Calculated properties

Task: estimate the r²SCAN result for a dilute Hf solute in Zr5SiSb3 (P63/mcm) (remark: it replaces Zr; with a chemical potential of -1.21 eV for the replaced atom).
Answer: solution energy referenced to the solute's elemental chemical potential -0.78 eV

Task: estimate the r²SCAN result for dilute Si-site B in Zr6Co16Si7 G phase (remark: with a chemical potential of -1.77 eV for the replaced atom).
Answer: solution energy referenced to the solute's elemental chemical potential 0.05 eV

Q: What does r²SCAN give for a dilute Cu solute in τ-MnAl (P4/mmm) (remark: it replaces Mn; with a chemical potential of -0.49 eV for the replaced atom)?
A: The solution energy referenced to the solute's elemental chemical potential is -0.13 eV.

Task: estimate the r²SCAN result for Zr as a dilute alloying solute in hexagonal Sc3CoGa5 (P-62m, hexagonal) (remark: it replaces Sc; with a chemical potential of -1.4 eV for the replaced atom).
Answer: solution energy referenced to the solute's elemental chemical potential -1.48 eV

Q: What does r²SCAN give for Hf as a dilute alloying solute in monoclinic BaIr2Si2 (P21/c, monoclinic) (remark: it replaces Si; with a chemical potential of -1.85 eV for the replaced atom)?
A: The solution energy referenced to the solute's elemental chemical potential is -0.11 eV.

Task: estimate the r²SCAN result for Te as a dilute alloying solute in rock salt titanium carbide (remark: it replaces C; with a chemical potential of -0.93 eV for the replaced atom).
Answer: solution energy referenced to the solute's elemental chemical potential 4.89 eV

Q: What does r²SCAN give for a dilute Te solute in silver subfluoride (Ag2F) (P-3m1) (remark: it replaces Ag; with a chemical potential of -0.2 eV for the replaced atom)?
A: The solution energy referenced to the solute's elemental chemical potential is 0.06 eV.

Task: estimate the r²SCAN result for a dilute Au solute in Rh2Al5 (P63/mmc) (remark: it replaces Rh; with a chemical potential of -2.72 eV for the replaced atom).
Answer: solution energy referenced to the solute's elemental chemical potential -0.55 eV

Task: estimate the r²SCAN result for a dilute Si solute in WC-type NbN (P-6m2) (remark: it replaces Nb; with a chemical potential of -1.63 eV for the replaced atom).
Answer: solution energy referenced to the solute's elemental chemical potential 2.89 eV

Task: estimate the r²SCAN result for W as a dilute alloying solute in cubic titanium trialuminide (remark: it replaces Al; with a chemical potential of -0.22 eV for the replaced atom).
Answer: solution energy referenced to the solute's elemental chemical potential -0.05 eV

Task: estimate the r²SCAN result for a dilute Sn solute in Sr3Ir4Ga4 (I-43m) (remark: it replaces Ga; with a chemical potential of -1.1 eV for the replaced atom).
Answer: solution energy referenced to the solute's elemental chemical potential -0.83 eV

Task: estimate the r²SCAN result for Cu as a dilute alloying solute in chromium aluminum carbide MAX phase (remark: it replaces Al; with a chemical potential of -0.51 eV for the replaced atom).
Answer: solution energy referenced to the solute's elemental chemical potential 0.53 eV

Task: estimate the r²SCAN result for In as a dilute alloying solute in theta-tantalum nitride (P-6m2, hexagonal) (remark: it replaces Ta; with a chemical potential of -1.59 eV for the replaced atom).
Answer: solution energy referenced to the solute's elemental chemical potential 3.84 eV

Task: estimate the r²SCAN result for Al as a dilute alloying solute in CsCl-type PdIn (remark: it replaces In; with a chemical potential of -0.49 eV for the replaced atom).
Answer: solution energy referenced to the solute's elemental chemical potential -0.97 eV

Q: What does r²SCAN give for Si as a dilute alloying solute in α-IrSn4 (remark: it replaces Sn; with a chemical potential of 0.0 eV for the replaced atom)?
A: The solution energy referenced to the solute's elemental chemical potential is 0.32 eV.

Task: estimate the r²SCAN result for Cu as a dilute alloying solute in tetragonal Zr2Co2In (P4/mbm, tetragonal) (remark: it replaces Co; with a chemical potential of -0.11 eV for the replaced atom).
Answer: solution energy referenced to the solute's elemental chemical potential -0.20 eV

Q: What does r²SCAN give for a dilute Si solute in L12 Cu3Au (Pm-3m) (remark: it replaces Au; with a chemical potential of -0.17 eV for the replaced atom)?
A: The solution energy referenced to the solute's elemental chemical potential is 0.11 eV.

Q: What does r²SCAN give for Cr as a dilute alloying solute in tetragonal EuCo2As2 (I4/mmm, tetragonal) (remark: it replaces Co; with a chemical potential of -0.12 eV for the replaced atom)?
A: The solution energy referenced to the solute's elemental chemical potential is 0.03 eV.

Task: estimate the r²SCAN result for Ba as a dilute alloying solute in aluminum (Al) (remark: it replaces Al).
Answer: solution energy referenced to the solute's elemental chemical potential 2.84 eV, solution energy E_sol at solute saturation 4.24 eV, solute-induced volume change 32.2 Å³ per solute atom and maximum binding energy between the solute and a neighbouring vacancy 1.17 eV

Q: What does r²SCAN give for Sb as a dilute alloying solute in tetragonal CaAg2Ge2 (I4/mmm, tetragonal) (remark: it replaces Ge; with a chemical potential of -0.09 eV for the replaced atom)?
A: The solution energy referenced to the solute's elemental chemical potential is -0.28 eV.

Q: What does r²SCAN give for Sn as a dilute alloying solute in α-zirconium (P63/mmc, hexagonal) (remark: it replaces Zr)?
A: The solution energy referenced to the solute's elemental chemical potential is -1.32 eV, the solution energy E_sol at solute saturation is 0.37 eV, the solute-induced volume change is -4.2 Å³ per solute atom and the maximum binding energy between the solute and a neighbouring vacancy is 0.12 eV.

Task: estimate the r²SCAN result for Cu as a dilute alloying solute in cubic TiW (Fd-3m, cubic) (remark: it replaces Ti; with a chemical potential of 0.0 eV for the replaced atom).
Answer: solution energy referenced to the solute's elemental chemical potential 0.38 eV

Q: What does r²SCAN give for dilute Ti-site Ba in orthorhombic Ti3B4 (Immm, orthorhombic) (remark: with a chemical potential of -0.26 eV for the replaced atom)?
A: The solution energy referenced to the solute's elemental chemical potential is 7.62 eV.

Q: What does r²SCAN give for Si as a dilute alloying solute in cubic Laves phase LaNi2 (remark: it replaces Ni; with a chemical potential of -0.3 eV for the replaced atom)?
A: The solution energy referenced to the solute's elemental chemical potential is -1.01 eV.